Simulation summary

Q: What does transition-state theory on rev-vdW-DF2//r2SCAN+rVV10 give for HfCl4 adsorbed on a full inhibitor layer of butanal (bound by butanal → C4H8O*; 0.9 per nm²) on amorphous Si3N4 with surface densities of 4.3 NH2 and 4.3 NH per nm² (1.16 nm² of surface per supercell) (remark: not checked against measurements; one patch of a glass that a learned potential made; the slab has a lower form; with estimated vibrations)?
A: The Arrhenius activation energy of molecular desorption (250 °C) is 1.64 eV, the log10 of the rate constant of molecular desorption in s⁻¹ (150 °C) is -0.8, the log10 of the rate constant of molecular desorption in s⁻¹ (250 °C) is 3.0 and the log10 of the rate constant of molecular desorption in s⁻¹ (350 °C) is 5.5.

Task: estimate the transition-state theory on r2SCAN+rVV10 result for tris(dimethylamino)(methyl)silane adsorbed on amorphous SiO2 with 4.1 OH per nm² (1.45 nm² cell) (remark: not checked against measurements; one patch of a glass that a learned potential made; the slab has a lower form).
Answer: Arrhenius activation energy of molecular desorption (250 °C) 1.18 eV, log10 of the prefactor of molecular desorption in s⁻¹ (250 °C) 20.4, log10 of the rate constant of molecular desorption in s⁻¹ (150 °C) 6.4, log10 of the rate constant of molecular desorption in s⁻¹ (250 °C) 9.1, log10 of the rate constant of molecular desorption in s⁻¹ (350 °C) 10.9 and log10 of the rate constant of molecular desorption in s⁻¹ (450 °C) 12.2